Calculated properties

Within B2GP-PLYP-D3(BJ)//ωB97X-D3(BJ), the gas-phase ion-pair formation e⁻ + BH(NMe3) → BH⁻ + NMe3⁺ + e⁻ (remark: not checked against measurements; a ground state's spin is unsure) is found to have a thermodynamic threshold energy at 0 K of 8.63 eV.
Within r2SCAN meta-GGA, the Al vacancy on Al-terminated Os2Al3-type Ru2Al3(001) (ideal cut, lowest-energy termination) (remark: this method missed its lab check on pure metals' adatoms; uses lower magnetic states in which it wasn't relaxed) is found to have a diffusion barrier E$_{m}$ of 1.52 eV and an activation energy for diffusion (formation + migration), stoichiometric crystal at 300 °C of 3.39 eV.
the gas-phase dissociative ionization e⁻ + InH(OH) → InH + OH⁺ + 2 e⁻ was studied in ωB97M-V//ωB97X-D3(BJ) (remark: not checked against measurements), where its thermodynamic threshold energy at 0 K equals 15.39 eV.
Within LAK ΔSCF on r²SCAN geometries, an In atom (neighbours O at 2.03, 2.12, 2.13, 2.23 and 2.29 Å; nearest metal Ga at 3.09 Å; 2.73 Å from the defect) at interstitial H (charge +1; as a hydroxyl; nearest metals Ga at 2.4 Å, In at 2.7 Å, In at 2.8 Å, Ga at 3.1 Å and Ga at 3.3 Å) in amorphous indium gallium oxide with an atomic In:Ga ratio of 1:1 (remark: not checked against measurements; a learned potential made the glass; without the cell's charged background, about 0.2 eV higher per unit of positive charge) is found to have an E$_{B}$(In 3d) − ⟨E$_{B}$(In 3d, defect-free film)⟩ of 0.28 eV.
Within r2SCAN meta-GGA, cubic magnesium aluminate(311) (space group Fd$\bar{3}$m) (spinel structure, 14.6 Å slab, relaxed in the 1×1 cell, a cut that shares one atomic plane's atoms between the two sides, with O outermost on both sides) (remark: may depend on the slab's thickness) is found to have a work function φ (the lower of its 2 distinct values) of 2.49 eV and a work function φ (the higher of its 2 distinct values) of 6.72 eV.
Within r2SCAN meta-GGA, N on O's site in amorphous Ga2O3 (at an O site originally bonded to Ga at 1.86 Å, Ga at 1.89 Å, Ga at 1.96 Å) (remark: a learned potential made the glass; not checked against measurements, and a related check on crystals missed; the RPA puts such levels lower in energy; one site in one model) is found to have a transition level ε(+/−) measured down from the CBM of 1.59 eV.
A surface Ti atom (bonded to H and 5 N; 0.1 Å above the adsorbate-free surface's top heavy atom) beside reacted HBr (split into Br (on Ti) and H (on Ti)) on pristine TiN(100) (adsorption density 0.86 nm⁻²) was studied in PBEsol ΔSCF on r²SCAN+rVV10 geometries (remark: its lab check passed, but had no case like this; its calibration, in a metal, may not carry over; other products may be lower), where its binding energy E$_{b}$ of the titanium 2p3/2 level with respect to the Fermi energy after calibration to one experimental line equals 454.88 eV.
Within HSE06 hybrid DFT, Ru at the Ti position in cubic STO (remark: not converged with the cell's size; less sure for a partly filled d or f shell; a charge may not be stable; the host's gap is unsure) is found to have a transition level ε(4+/3+) measured from the VBM of 0.18 eV and a transition level ε(4+/3+) measured down from the CBM of 3.15 eV.
the elementary step Al(CH$_{3}$)$_{2}$Cl$_{2}$* + TaCl$_{4}$* → Ta(CH$_{3}$)Cl$_{4}$* + Al(CH$_{3}$)Cl$_{2}$* on Al-terminated Al$_{3}$Ta(110) was studied in harmonic transition-state theory on optB88-vdW//rev-vdW-DF2 (remark: the same calculation in rev-vdW-DF2 missed its lab check on barriers; the saddle is only one stage's, and another may be higher; DFT didn't follow the whole path; further bonds break past the saddle), where its log10 of the site-normalized backward rate constant in s⁻¹ at unit coverages, 300 °C equals -3.5.
The reaction HfCpCl3 → Hf(C5H5)Cl2* + Cl* (HfCpCl3 = trichloro(cyclopentadienyl)hafnium) at a full inhibitor layer of (dimethylamino)trimethylsilane (bound by SiMe3(NMe2) → SiC5H14N* + ½ H2; 1.9 per nm²) on bare Ru(0001) (1.57 nm² cell) was studied in r²SCAN+rVV10 (remark: not checked against measurements; the inhibitors move aside, over an unknown barrier), where its E(adsorbed products) − E(separated reactants) equals -1.34 eV.
the aqueous equilibrium [MnF3(H2O)3]⁻ ⇌ [MnF3(OH)]²⁻ + 2 H2O + H⁺ was studied in LC-ωPBE-D3(BJ)/SMD//B3LYP-D4 with no outer waters and a literature proton hydration energy (remark: the same calculation in ωB97M-V/SMD missed its lab check; the method's mean absolute error on like measurements is 4.1 log units), where its −log₁₀ K$_{a}$ (T = 25 °C) equals 10.6.
Within ωB97M-V/C-PCM//B3LYP-D4 with no outer waters and a literature proton hydration energy, [ZnF(H$_{2}$O)$_{5}$]⁺ = [ZnF(OH)(H$_{2}$O)$_{3}$] + H$_{2}$O + H⁺ (aqueous) (remark: the same calculation in ωB97M-V/SMD missed its lab check) is found to have a −log₁₀ K$_{a}$ (T = 25 °C) of 7.9.
A pair made of H at an interstitial site and C at the O position in α-quartz silica (space group P3$_{2}$21) (μ$_{tot}$(q = +1) = 0 μB, μ$_{tot}$(q = 0) = 1 μB) was studied in r2SCAN meta-GGA (remark: this method missed its lab check), where its transition level ε(+/0) measured from the VBM equals 0.76 eV and its donor ionization energy (+/0) equals 5.85 eV.
the gas-phase reaction MoO2Cl2(py) → MoO2Cl2 + pyridine (py: pyridine) was studied in a collision-limit estimate on CCSD(T)//PBE0-D3(BJ) (remark: not checked against measurements), where its upper limit of log10 k∞ (k∞ in s⁻¹) at 200 °C equals 9.6, its upper limit of log10 k∞ (k∞ in s⁻¹) at 300 °C equals 11.2 and its upper limit of log10 k∞ (k∞ in s⁻¹) at 400 °C equals 12.3.
The ligand transfer F* + TiCl4 → Cl* + TiFCl3, which hands Cl to a top Zn atom (originally bonded to 4 F and 1 O) on fluorinated ZnO(10$\bar{1}$0) in the wurtzite structure, 11.9×10¹⁴ F/cm² (1.34 nm² surface cell) was studied in HSE06-D3(BJ)//r²SCAN+rVV10 (remark: r2SCAN+rVV10 missed its lab check on barriers; a higher saddle may lie on the way; a ligand has nearly transferred in the adsorbed state; a lower path may exist; the barrier may be largely the molecule's release from another site; the saddle covers only part of the step; the surface is metastable, as it has a lower form), where its activation energy E$_{a}$, referenced to the adsorbed state equals 0.82 eV.
Ti at an interstitial site in trigonal tellurium was studied in r²SCAN+rVV10 (remark: this charge state isn't settled), where its QTAIM charge of the Ti atom with the defect in the +3 charge state equals 1.42 e, its QTAIM charge of the Ti atom with the defect in the +2 charge state equals 1.42 e, its QTAIM charge of the Ti atom with the defect in the +1 charge state equals 1.35 e and its QTAIM charge of the Ti atom with the defect in the -1 charge state equals 1.36 e.
Within r²SCAN+rVV10, a free-standing (010) slab of polar orthorhombic (Pca21) HfO$_{2}$ with 8 cation layers (c as the polar axis, uptake of 2 H$_{2}$O per surface in a 26 Å² cell) (remark: not checked against measurements) is found to have a (d_1,2 − d$_{bulk}$)/d$_{bulk}$ for cation planes numbered from the surface (mean over both sides of the slab) of -1.2 %, a (d_2,3 − d$_{bulk}$)/d$_{bulk}$ for cation planes numbered from the surface (mean over both sides of the slab) of 0.0 %, a (d_3,4 − d$_{bulk}$)/d$_{bulk}$ for cation planes numbered from the surface (mean over both sides of the slab) of -0.1 % and a (d_4,5 − d$_{bulk}$)/d$_{bulk}$ for cation planes numbered from the surface (mean over both sides of the slab) of 0.0 %.
cubic indium phosphide (space group F$\bar{4}$3m) (constant hydrostatic P = 8 GPa, tension ∥ [100], other σ$_{ij}$ relaxed, σ and ε referenced to the state under P alone) was studied in r2SCAN meta-GGA, where its volume strain ε$_{V}$ in tension at ε = 15% equals 3.2 % and its volume strain ε$_{V}$ in tension at ε = 17.5% equals 4.0 %.
Within r²SCAN+rVV10, B$_{2}$H$_{6}$ on clean Mo(110) (coverage 0.89 per nm², reacted: split into B2H5 (on Mo) and H (on Mo), 2 B-H bonds opened) (remark: this method missed its lab check) is found to have a reactive adsorption energy from the gas (negative if exothermic) of -3.75 eV.
Within scalar-relativistic MP2, the F–Sc pair (neutral atoms, isolated) (most stable electronic state found, E = 0 for the dissociated atoms) (remark: not checked against measurements) is found to have an interaction potential at an internuclear distance of 0.4 Å of 864.5 eV, an interaction potential at an internuclear distance of 0.45 Å of 641.8 eV, an interaction potential at an internuclear distance of 0.5 Å of 472.4 eV, an interaction potential at an internuclear distance of 0.6 Å of 253.5 eV, an interaction potential at an internuclear distance of 0.7 Å of 139.9 eV and an interaction potential at an internuclear distance of 0.8 Å of 80.45 eV.
Within PW6B95-D3(BJ)//ωB97X-D3(BJ), the reactant-side complex (gas-phase insertion, TaI$_{5}$ + SiCl$_{2}$ → Ta(SiCl$_{2}$I)I$_{4}$) (total electron spin 0) (remark: not checked against measurements) is found to have an enthalpy at 298 K with respect to the infinitely separated reactants of -68.9 kJ/mol.
Within r2SCAN meta-GGA, polar orthorhombic (Pca21) Hf0.5Zr0.5O2 with Fe on 6.25% of the cation sites and compensating vacancies on 1.56% of the O sites (stress-free, one quasi-random Hf15Zr15Fe2O63 cell, single domain, axis 1 the long one and 3 along the polarization as counted from fluorite) (remark: not checked against measurements) is found to have a d33 of -2.0 pm/V, a d31 of -6.2 pm/V, a d32 of -2.6 pm/V, a d15 of -4.8 pm/V, a d24 of 8.1 pm/V and an effective thin-film piezoelectric constant d33,f, clamped in plane, along c of -4.15 pm/V.
An O atom (bonded to 3 Si at 1.81 to 1.85 Å; 4.5 Å from the defect's centre; 0.5 Å into the amorphous SiO2 from the interface) at an O vacancy (charge +1; spin moment 1 μB; 0.6 Å into the amorphous SiO2 from the interface) in a stack of SiO$_{2}$/4H-SiC(11$\bar{2}$0) was studied in PBEsol ΔSCF on HSE06 geometries (remark: atoms' shifts narrowly missed their lab check; one small model of the interface; the mean of any spin-split line), where its ΔBE (O 1s, same atom, with defect minus without) equals 2.01 eV.
the gas-phase dissociation ScCl2(NCO) → ScCl(NCO) + Cl was studied in PBE0-D3(BJ)//ωB97X-D3(BJ) (remark: not checked against measurements), where its D_0 equals 5.22 eV.